First-principles data

| Formula | Symmetry | System | Functional | Remark | Isotropic hyperfine coupling A_iso of the ⁷³Ge nucleus [MHz] | Uniaxial part (A∥ − A_iso)/2 of the Ge-73 hyperfine tensor [MHz] |
|---|---|---|---|---|---|---|
| diamond-cubic Ge | Fd-3m | Cu on Ge's site, at the measured lattice, charge -2, spin 1/2, about Cs symmetry, nucleus: Ge with 1 Cu at 2.30 Å and 3 Ge at 2.43 to 2.47 Å, 3.73 Å from the atom with the most spin, mean of 2 alike | PBEsol on HSE06 geometries | probably depends on the cell's size; sensitive to the k-mesh; the isotropic part lacks core polarization | -13.5 | -1.62 |
| zincblende Si0.5Ge0.5 | F-43m, no. 216 | Zn_Si, an ordered alloy, charge 0, spin 1, about C3v symmetry, nucleus: Ge with 1 Zn at 2.37 Å and 3 Si at 2.39 Å, 3.99 Å from the atom with the most spin | HSE06 | probably depends on the cell's size; rough, as it's sensitive to the k-mesh; the isotropic part lacks core polarization | 3.95 | 0.34 |
| rutile GeO2 | P42/mnm | Y on Ge's site, charge 0, spin 1/2, about Cs symmetry, nucleus: Ge with 6 O at 1.83 to 1.96 Å, 1.96 Å from the atom with the most spin | r2SCAN on HSE06 geometries | the isotropic part lacks core polarization | 6.47 | 0.16 |